At the DFT-r2SCAN level, α-SrSiO3 [C2/c] shows a mass density of 3.65 g cm⁻³, an E_compound − E_competing phases of -57 meV atom⁻¹ and an E_coh of 6.25 eV/atom. Experiment gives it a density of 3.65 g/cm³ (monoclinic).

At the DFT-r2SCAN level, Ho3Sc2S7 [Cm] shows a ΔEf of -2.33 eV/atom.

At the DFT-r2SCAN level, the (21-30) surface plane of WAl5 [P6322] shows a surface energy of 1.71 J/m^2.

According to DFT-HSE06, Ni2SiO4 spinel has a cutoff MFP giving half of the total lattice thermal conductivity at 300 K by the BTE with the HSE06 hybrid functional of 115.9 nm, a Γ_4ph/Γ_total of heat-carrying modes (300 K, BTE, HSE06) of 3.5 % and an increase in lattice thermal conductivity on isotopic purification at 300 K (HSE06) of 2.45 %.

At the DFT-HSE06 level, Sn3GeO5 [P21] shows a theoretical Eg of 2.32 eV.

At the DFT-HSE06 level, ordered BeSn0.5Si0.5P2 [I-4] shows a ΔEf of -0.36 eV/atom.

According to DFT-r2SCAN, AlSiCN [P3m1] has a ΔEf of -0.92 eV/atom.

According to DFT-r2SCAN, InNb3O9 [Cc] has an ion-clamped dielectric constant (r²SCAN) of 5.17.

According to DFT-r2SCAN, Fe8Co2Si [C2/m] has a V/N of 11.5 A^3/atom.

At the a thermal average over PBEsol's bands (fitted to HSE06's, with spin-orbit coupling) level, chalcopyrite-type CuPN2 shows a conduction-band conductivity mass m*σ based on HSE06 band energies of 0.394 m_0 and a hole conductivity effective mass (HSE06 bands) of 2.591 m_0.

At the r2SCAN+rVV10 level, skippenite (Bi2TeSe2) shows a max. principal κL (300 K, BTE, r2SCAN) of 2.17 W m-1 K-1.

At the DFT-r2SCAN level, D022 HfGa3 [I4/mmm] shows a net magnetization of 0.00 μB per atom.